Simulation summary

Formula, Case, Functional, Remark, Result
dried a-SiO2 slab with a free OH coverage of 1.4 nm⁻² and strained Si exposed at the surface, "C atom (in C9H24N3Zr; bonded to 3 H and N; C-N 1.44 Å; one of 2 alike) of reacted Zr(NEtMe)4 (split into C9H24N3Zr (on O and Si) and C3H8N (on Si)), θ = 0.69 nm⁻²", PBEsol ΔSCF on r2SCAN+rVV10 geometries, "not checked against measurements; one small patch, and a learned potential made the glass; the surface is metastable, as it has a lower form; other products may be lower", core-level C 1s binding-energy shift (relative to C bonded to 3 H and N in gaseous Zr(NEtMe)4) 0.16 eV
"p(2×1)-O/Mo(110) (0.5 ML, threefold hollow)", "C atom (bonded to O and Ru, and to 3 Mo of the surface) of intact adsorbed tricarbonyl(1,3-cyclohexadiene)ruthenium, θ = 0.89 nm⁻²", PBEsol ΔSCF on r2SCAN+rVV10 geometries, "not checked against measurements; at best metastable, as a reacted form is lower", "core-level C 1s binding-energy shift (relative to C bonded to O and Ru in gaseous Ru(chd)(CO)3, after adding the adsorbate-free surface's work function) -2.86 eV"